| crystal | symmetry | theory | result |
|---|---|---|---|
| Na2Sc2UTe6 | C2/m | r2SCAN+rVV10 | formation energy from the elements -1.27 eV atom⁻¹ |
| CaFeV(P2O7)2 | #1 | r2SCAN+U | incompressibility 64 GPa |
| Ca2ZnBi2 | #72 | r2SCAN+rVV10 | absolute value of the nuclear quadrupole coupling constant of zinc 4.50 MHz; highest NQR transition frequency for Zn 1.35 MHz; Vzz(Bi) -34.3 ×10²¹ V/m²; EFG asymmetry parameter η at the Bi site 0.48; absolute value of the nuclear quadrupole coupling constant of bismuth 350 MHz; highest NQR transition frequency for Bi 57.2 MHz |
| In3Ga8Sn | #156 | r²SCAN | CIELAB lightness L* 97; CIELAB a* 0.00; CIE b* 0.00; CIELAB chroma C* 0.00 |